- hexagonal GaN (No. 186), Cr on Ga's site at the threading mixed (a+c) dislocation, b = (1/3)⟨11-23⟩, u = [0001], gliding on (1-100), lowest-energy core of those found, linear defect density 1/(10.4 Å): DFT (r2SCAN) shortest bond length of Cr at the dislocation core in the 0 charge state 1.83 Å, q_Löwdin(Cr) at the dislocation core, defect charge q = 0 1.22 e, Hirshfeld magnetic moment of Cr at the dislocation core in charge state 0 2.68 μB, distance of the lowest-energy site from the dislocation core centre, charge state 0 4.2 Å, excess Voronoi volume of its most stable site in the clean dislocation core, for charge state 0 8.5 %
- cubic Fe (No. 229), Cr on Fe's site at the 1/2⟨111⟩ edge dislocation, b = 1/2⟨111⟩, ξ ∥ ⟨112⟩, (110) glide plane, defect repeated periodically every 7.0 Å along the line: RPBE dNN(Cr) at the dislocation core 2.47 Å, Löwdin Q(Cr), core site 0.29 e, core-centre distance of the minimum-energy site 1.6 Å, excess Voronoi volume of its most stable site in the clean dislocation core 16.6 %
- Al (Fm-3m), Cr on Al's site at the coherent twin boundary on (111): DFT (r2SCAN) dNN(Cr), site closest to fault plane 2.786 Å, dNN(Cr) far from the fault 2.78 Å, V_rel (far from the fault) -3.2 Å³
- W (Im-3m), Cr on W's site at the 1/2⟨111⟩ screw dislocation, Burgers vector 1/2⟨111⟩, line along ⟨111⟩, one defect per 8.2 Å of line: DFT (PBEsol) distance between Cr and its closest neighboring atom in the bulk 2.7 Å, Löwdin atomic charge on Cr (bulk) 0.35 e
- cubic GaAs (No. 216), Cr on Ga's site at the As core of the 30° Shockley partial, Burgers vector 1/6⟨112⟩, line along ⟨110⟩, glide plane (111), core structure: glide set, with its core atoms paired along the line, one defect per 16.0 Å of line: DFT (r2SCAN) distance between chromium and its closest atom in the bulk, charge -1 2.46 Å, Löwdin charge of Cr in the bulk, charge state -1 0.86 e, local magnetic moment of Cr in the bulk host, charge state -1 (Hirshfeld partitioning) 3.57 μB